First-principles data

Formula, Case, Method, Remark, Reverse activation barrier from the separately adsorbed products [eV]
Si2H6* → SiH3SiH2* + H* on the Ni-terminated δ-Ni2Si(100) surface (b < a < c setting) with 5.7 Cl/nm² preadsorbed, cell cross-section 1.05 nm^2, rev-vdW-DF2, "this method missed its lab check on clean surfaces' barriers; the layer rearranges into a higher form than its reference, and a lower one may exist; an adsorbate has partly split; the barrier may be too high, as the path starts above the reactants' lowest state; the saddle has no imaginary mode on a rigid slab", 0.97